HSE06 on r2SCAN geometries predicts that an O atom (bonded to 2 In and 2 Ga; 2.99 Å from the defect) at an O vacancy (charge 0; the missing O was bonded to 1 In, 1 Ga and 2 Zn; nearest metals Zn at 1.6 Å, Ga at 1.8 Å, Zn at 1.8 Å, In at 2.9 Å and Zn at 3.4 Å) in a-In–Ga–Zn–O with cation ratio In:Ga:Zn = 2:1:2 (remark: such values missed their lab check; a learned potential made the glass) has a nuclear quadrupole coupling constant C_Q of ¹⁷O of -1.35 MHz. DFT-PBEsol predicts that the band of the O-H stretch of OH bonded to Si (one mode per cell) at the reacting site after the step O-H* + SiMe3Cl → O-SiMe2Cl* + CH4 on α-cristobalite SiO2(101) with a single-silanol density of 4.9 nm⁻² (1.6 nm² supercell) (remark: such values missed their lab check in r2SCAN+rVV10; the product may have lower forms) has an ω_harm of 3648 cm^-1. DFT-PBEsol predicts that interstitial Pd in HfZrO4 (Pc) (an ordered alloy, in the lowest form on its migration path) (remark: a rival form or path lies close; not checked against measurements) has a relaxation volume in charge state 0 of 14.4 Å³. optB88-vdW//rev-vdW-DF2 gives cyclo[CH(SiCl3)CHCHCHCH] adsorbed on Si-terminated ZrSi2(021) (axes c < a < b) (remark: the same calculation in rev-vdW-DF2 missed its lab check on binding energies) a harmonic ΔG_ads at 200 °C, 10 Pa of -0.03 eV, a harmonic ΔG_ads at 300 °C, 10 Pa of 0.28 eV and a harmonic ΔG_ads at 400 °C, 10 Pa of 0.58 eV. DFT (r2SCAN) predicts that an O atom (bonded to 1 In, 1 Ga and 1 Zn; 3.09 Å from the defect) at an O vacancy holding one H (charge +1; as H on metal; the missing O was bonded to 2 In, 1 Ga and 1 Zn; nearest metals Ga at 1.8 Å, Zn at 2.0 Å, In at 2.5 Å, In at 3.1 Å and In at 3.7 Å) in amorphous InGaZnO4 of low density (5.24 g/cm³) (remark: such values missed their lab check; a learned potential made the glass) has a nuclear quadrupole coupling constant C_Q of ¹⁷O of 5.25 MHz and an asymmetry η_Q of the quadrupole coupling tensor of 0.52. r2SCAN+rVV10 gives wurtzite-structure Al0.67Sc0.33N with 4.17% of its cation sites occupied by La (cell and ions relaxed to zero stress, one Al30Sc16La2N48 SQS cell, single ferroelectric domain) (remark: this method missed its lab check) a 33 component of the piezoelectric strain tensor d of 22.0 pm/V, a 31 component of the piezoelectric strain tensor d of -8.1 pm/V, a 15 component of the piezoelectric strain tensor d of -3.7 pm/V and a clamped-film piezoelectric coefficient d33,f along c of 11.99 pm/V. r2SCAN ΔSCF on HSE06 geometries gives an O atom (bonded to 1 Al at 1.84 Å and 2 In at 2.09 to 2.17 Å; 1.9 Å into the amorphous InGa3Zn2O8 from the interface) in a stack of a-Al2O3 on a-InGa3Zn2O8 (remark: atoms' shifts narrowly missed their lab check; one small model of the interface) an oxygen 1s binding energy minus its average over the interior of the amorphous InGa3Zn2O8 layer of -0.81 eV. harmonic transition-state theory on r2SCAN+rVV10//rev-vdW-DF2 predicts that the reaction Al(CH3)2I* → Al(CH3)2* + I* on Al-terminated Al3Ti(110) (remark: the same calculation in rev-vdW-DF2 missed its lab check on barriers; an adsorbate has partly split; no saddle, as the path falls straight to the products; further bonds break past the saddle) has a log10 k_fwd (s⁻¹) at 200 °C of 13.0, a log10 k_fwd (s⁻¹) at 300 °C of 12.9 and a log10 k_fwd (s⁻¹) at 400 °C of 12.8. LAK on r2SCAN geometries gives InGaZnO4 (R3m) containing 3.1×10²¹ cm⁻³ of Al_Zn defects (25% of Zn sites) (ordered uncharged dopants in a crystal with separate gallium and zinc layers, r2SCAN-optimized lattice of the undoped material, spin-orbit effects ignored) (remark: the same calculation in HSE06 missed its lab check) a calculated energy gap change of the dopant-free host with an equal number of excess electrons in a homogeneous neutralizing background of 0.034 eV, a blue shift of the absorption edge of the undoped host at the same electron concentration in jellium of 2.003 eV, an optical effective mass of the undoped host with the same number of electrons added in a jellium background of 0.644 m_e and an unscreened ω_p of the jellium-compensated pristine host at equal electron concentration of 2.56 eV. CCSD(T)//ωB97X-D3(BJ) predicts that the gas-phase EI fragmentation TaHCl2 + e⁻ → [TaHCl]⁺ + Cl + 2e⁻ (remark: not checked against measurements) has an E_th (thermochemical, 0 K) of 12.75 eV. LAK gives Ni3Te2 (P21/m) (r2SCAN structure, axes b < a < c) a ρλ product (constant mean free path, from the direction-averaged conductivity) of 16.2 ×10⁻¹⁶ Ω m². DFT (r2SCAN) predicts that monoclinic Mo6AgTe6 (C2/m) (r2SCAN-relaxed structure, b < c < a) (remark: without dispersion, so weakly bound layers or chains may lie too far apart) has a ρλ product (constant mean free path, from the direction-averaged conductivity) of 72.2 ×10⁻¹⁶ Ω m².